First-principles data

amorphous indium gallium zinc oxide with an atomic ratio of In:Ga:Zn = 1:1:2, In atom (bonded to 6 O at 2.12 to 2.48 Å), undefected host, quenched structure no. 2 by HSE06 on r2SCAN geometries (remark: such values missed their lab check, which had only other elements; a learned potential made the glass) → quadrupole coupling constant C_Q of ¹¹⁵In -115 MHz
gas-phase reaction [Hf(iPr)4]2 → 2 Hf(iPr)4 by r2SCAN-D4//PBE0-D3(BJ) (remark: not checked against measurements; the dimer is a loose pair) → ΔH_diss at 298 K 24.3 kJ/mol
amorphous indium gallium zinc oxide with an atomic ratio of In:Ga:Zn = 2:1:1, Zn atom (bonded to 5 O; 3.15 Å from the defect) at an O vacancy (charge +2; the missing O was bonded to 3 In and 1 Zn; nearest metals In at 2.1 Å, In at 2.4 Å, Zn at 2.5 Å, In at 2.8 Å and Zn at 3.1 Å) by r2SCAN (remark: such values missed their lab check; a learned potential made the glass; includes a lasting rearrangement of the glass; the sign means little, as η is near 1) → ⁶⁷Zn C_Q -22.9 MHz, asymmetry parameter η of the electric field gradient tensor 0.98
Ru(cyclo[CH2CHCHCHCHCH])(cymene) adsorbed on Ru(0001), cymene: p-cymene by rev-vdW-DF2 (remark: this method missed its lab check) → ΔE_f (vs. Ru(s), CH4(g), H2(g)) 12.11 eV
first intermediate in the aqueous cleavage of the Si-H bond of Si(SiH3)F2-H (a cluster model of silicon) by HF2⁻, 3 further explicit waters, etchant at 1 mol/L, associative path; at this point: adduct by B3LYP-D4/C-PCM → Si–H distance to the leaving group 1.480 Å
HfF4 (100), reaction Hf(py)* + 4 F* → Hf vacancy + HfF4(py)(g) (py = pyridine) at a top Hf atom (originally bonded to 6 F), surface area of 1.52 nm² per cell by RPBE//r2SCAN+rVV10 (remark: not checked against measurements) → E_des(etch product) 0.67 eV
gas-phase dissociative electron attachment e⁻ + c-C3F6 → C3F5⁻ (SMILES F[C]1C(F)(F)C1(F)F) + F, parent molecule: hexafluorocyclopropane by r2SCAN-D4//ωB97X-D3(BJ) (remark: not checked against measurements) → thermodynamic threshold (T = 0 K) 2.19 eV
zinc-blende BP (F-43m), Ta on B's site, neutral, 2 unpaired electrons by HSE06 (remark: from a small supercell, whose images affect the defect strongly) → isotropic on-site force constant of Ta 25.9 eV/Å²
reaction Ir(EtCp)(chd)(g) + 13/2 N2H4(g) → Ir(s) + 13 HCN(g) + 15 H2(g), chd: 1,3-cyclohexadiene by CCSD(T) with measured sublimation enthalpies → ΔH_rxn(298 K) 9.27 eV
amorphous Si44N62H26 (a model of SiN:H at 20 at.% H concentration), reaction Si-N + H2O → Si-OH + H-N of one molecule with one Si-N bond, single typical site: bond length 1.8 Å, Si under attack with 4 N neighbors, departing N with 3 Si neighbors and angles to the bond of 113° and 140° by r2SCAN+rVV10 (remark: this method missed its lab check on reaction energies; the glass is a bond-switching model; the attacked bond doesn't fully break; includes a lasting rearrangement of the glass) → Gibbs free energy of reaction at 25 °C with each gas at 1 bar 1.86 eV, Gibbs free energy of reaction at 400 °C with each gas at 1 bar 2.50 eV, Gibbs free energy of reaction at 900 °C with each gas at 1 bar 3.33 eV
Gd,Ta co-doped antipolar orthorhombic Pbca ZrO2 with 6.25% Gd and 6.25% Ta on the cation sites, 0 GPa, Zr28Gd2Ta2O64 quasirandom supercell, single configuration by r2SCAN (remark: not checked against measurements) → smallest of the three pseudocubic lattice parameters 5.060 Å, b_pc (a_pc ≤ b_pc ≤ c_pc) 5.111 Å, longest pseudocubic lattice constant 5.275 Å
antiparallel bilayer ZrSe2 halfway between the AbC AcB and AbC BaC stackings, vertical pressure P_z = 2 GPa, site labels in bottom-up order, uppercase anions by rev-vdW-DF2 (remark: not checked against measurements; sensitive to the choice of valence shells) → energy (enthalpy) measured from the AbC AcB registry 25.09 meV per unit cell, perpendicular distance between facing atomic planes of neighbouring layers 2.920 Å